* non-crystalline HfO2 with 6.7 surface OH groups per square nanometer, reaction O-H* + ZrCp(NMe2)3 → O-Zr(C5H5)(NMe2)2* + HNMe2 (ZrCp(NMe2)3 = (cyclopentadienyl)tris(dimethylamido)zirconium) at a full inhibitor layer of (dimethylamino)trimethylsilane (bound by SiMe3(NMe2) + H* → SiC3H9* + C2H7N; 2.5 per nm²), 1.19 nm² periodic slab model: HSE06-D3(BJ)//r2SCAN+rVV10 (remark: not checked against measurements; a surface atom is drawn up, over an unknown barrier; one patch of a glass that a learned potential made; other bonds change too) reaction energy (from the separated reactants to the separated products) 0.12 eV